crystal; case; theory; remark; Hf 4f7/2 core ionization energy (relative to the vacuum level of the surface with no adsorbate, calibrated using one experimental peak) [eV]
clean monoclinic HfO₂(001) surface; "surface Hf atom (bonded to 4 O, and to 2 Cl of the adsorbate; 0.8 Å below the adsorbate-free surface's top heavy atom) beside intact adsorbed BCl3, 0.95 nm⁻² coverage"; r2SCAN ΔSCF on r2SCAN+rVV10 geometries; "its lab check passed, but had no case like this; the surface is metastable, as it has a lower form; its calibration, in a metal, may not carry over; at best metastable, as a reacted form is lower; a bond of the surface opens; less sure for a transition metal in a compound"; 22.43